CaNiO6Se2 (space group No. 15) / r²SCAN+U (remark: the magnetic order is undecided) / total magnetic moment per atom 0.20 Bohr magnetons per atom
Br3RbTl (space group No. 12) / r²SCAN+rVV10 / formation enthalpy -1.20 eV per atom
Rb2CuAlP2 (space group P42/m) / HSE / volume per atom 27.4 Å3/atom
Cs4MnSe4 (space group No. 40) / r²SCAN+rVV10 / volume per atom 38.6 Å3/atom
TbMn2Ge2 (space group I4/mmm) / GGA-PBE / formation enthalpy -0.47 eV per atom
CoO5Pb2V (space group No. 62) / r²SCAN+U / computed E_gap 1.40 eV
FNi2O4P (space group No. 2) / r²SCAN+U / current spin polarization along the optimal direction 0.0 % / max. AM spin splitting 0.00 eV / average AM spin splitting 0.000 eV
B9Gd (space group No. 164) / r²SCAN / volume per atom 10.4 Å3/atom
BaF8Yb2 (space group No. 12) / GGA-PBE / largest local moment 0.92 Bohr magnetons / magnetization 0.15 T / energetic preference for ferromagnetism over the lowest-lying alternative ordering 0.0 meV per magnetic atom
Ca2Ir3Al (space group R-3m) / r²SCAN / formation enthalpy -0.64 eV per atom
Gd3CdC (space group Pm-3m) / r²SCAN / mass per unit volume 8.00 g/cm^3 / E_hull (compound itself excluded from the hull) 4 meV/atom / cohesive energy 4.49 eV per atom / Fermi-level density of states 0.44 per eV per atom
GdIrB4 (space group Cmmm) / r²SCAN / volume per atom 10.4 Å3/atom